graphite (carbon) (P6$_3$/mmc), freestanding sheet, 1-layer slab
functional: LDA
cleaving energy: 0.19 J/m^2

Ga$_2$SeS (P$\bar{3}$m1), freestanding sheet, 1-layer slab
functional: PBEsol+D3(BJ)
cleaving energy: 0.45 J/m^2

WTe$_2$ (tungsten(IV) telluride) (Pmn2$_1$), freestanding sheet, 1-layer slab
functional: PBE+D3(BJ)
cleaving energy: 0.58 J/m^2

2H-SnS2 (P-3m1), sheet, 3 layers
functional: PBE+D3(BJ)
cleaving energy: 0.34 J/m^2

WSSe (Pm), freestanding sheet, N = 4 layers
functional: SevenNet-l3i5+D3(BJ) (machine-learned potential)
cleaving energy: 0.54 J/m^2

PAsO4 (Pnma), sheet, 2 layers
functional: r²SCAN+D3(BJ)
cleaving energy: 1.02 J/m^2

InGaSSe (R3m), freestanding sheet, N = 2 layers
functional: PET-OMat-S+D3(BJ) (machine-learned potential)
cleaving energy: 0.30 J/m^2

3R-tantalum disulphide (R3m), freestanding sheet, 1-layer slab
functional: PBE+D3(BJ)
cleaving energy: 0.54 J/m^2

BiSbSeTe$_2$ (R3m), freestanding sheet, 1-layer slab
functional: optB88-vdW
cleaving energy: 0.36 J/m^2

2H-lanthanum(II) bromide, freestanding sheet, N = 4 layers
functional: PBE+D3(BJ)
cleaving energy: 0.26 J/m^2

WMoS$_2$Se$_2$ (Cm), freestanding sheet, N = 2 layers
functional: LDA
cleaving energy: 0.32 J/m^2

InGaS2 (P-3m1), sheet, 2 layers
functional: MACE-MPA-0+D3(BJ) (machine-learned potential)
cleaving energy: 0.28 J/m^2

HfZrTiSe6 (Cm), sheet, 2 layers
functional: PBE+D3(BJ)
cleaving energy: 0.49 J/m^2

P$_2$S$_3$ (diphosphorus trisulfide) (P$\bar{1}$), freestanding sheet, N = 2 layers
functional: PET-MAD-S 1.6+D3(BJ) (machine-learned potential)
cleaving energy: 0.30 J/m^2

MoSe2 (P21/m), sheet, 3 layers
functional: r²SCAN+D3(BJ)
cleaving energy: 0.43 J/m^2

FeGaCl$_6$ (R3), freestanding sheet, N = 2 layers
functional: rev-vdW-DF2
remark: doubtful: the run may have ended in a false, metastable or unconverged electronic or spin state
cleaving energy: 0.23 J/m^2